Computed values

We ran r2SCAN+rVV10 on the etch step *NH + HBr(g) → Br (held as an anion, near the surface but with no covalent bond to it) + *NH-H (HBr splitting its H-Br bond) on GaN(10-10) with coadsorbed NH2 (one on each surface Ga) and H (one on each surface N) (0.99 nm² cell) (remark: the saddle covers only a later part of the step; the saddle may be that of another motion; charges from the smooth valence density) and found that its transition-state Bader charge q of the reacting gallium atom is 1.62 e, its transition-state Bader charge q of the reacting nitrogen atom is -1.58 e, its transition-state Bader charge q of the reacting bromine atom is -0.70 e and its transition-state Bader charge q of the reacting hydrogen atom is 0.47 e.

When the etch step *AsH + HBr(g) → Br (on 1 In) + *AsH-H (HBr splitting its H-Br bond; once the site has reacted with 1 HBr) on uncovered In0.5Ga0.5As (110) crystal face (1.46 nm² cell) is calculated with r2SCAN+rVV10 (remark: the alloy is an ordered stand-in; charges from the smooth valence density), the transition-state Bader charge q of the reacting gallium atom is 0.74 e, the transition-state Bader charge q of the reacting arsenic atom is -0.26 e, the transition-state Bader charge q of the reacting bromine atom is -0.44 e and the transition-state Bader charge q of the reacting hydrogen atom is 0.09 e.